DFT results

1. NiPtGeSi (Pmm2): DFT-PBEsol polycrystalline transverse sound velocity 2.337 km s⁻¹, Debye temperature derived from elastic moduli 326.9 K
2. BiSbTe3 (P2_1/m), 2D form, number of layers: 2: PBE+D3(BJ) hole effective mass m_h* harmonically averaged over directions 0.201 m_0
3. 1T-HfS2, 2D form, number of layers: 4: PBE+D3(BJ) hole effective mass m_h* harmonically averaged over directions 3.391 m_0
4. CdMgSSe (P3m1), (11-20) surface plane, 12.5 Å thin film: DFT-PBEsol surface energy γ 0.4 J/m²
5. VTaN2 (P-6), Nb_Ta center (site 1 of 3), dopant: Nb, 16.7%: DFT-PBEsol N(E) within ~0.4 eV of E_F 0.237 states/eV per atom
6. HfSiO4 (I41/amd), Ta substituting for Hf, 1 in 6: DFT-PBE total magnetization of the cell 1 μB, maximum site-projected spin moment 0.741 μB
7. HfNF (Pmn21), (100) surface, 5.0 Å film: DFT-PBE ionization energy 5.9 eV
8. Zn3Ga2O6 (R3m): DFT-PBE a 3.239 Å, c-axis lattice parameter 42.12 Å